Computed values

## bare Ru(0001), reaction Ti(NMe2)4 → Ti(NMe2)3* + NMe2* (Ti(NMe2)4 = tetrakis(dimethylamido)titanium), 1.01 nm² cell
r²SCAN+rVV10 results
dTS(Ti–N) of the bond cleaved in the reaction: 2.48 Å
lower limit of the transition-state imaginary frequency: 213 1/cm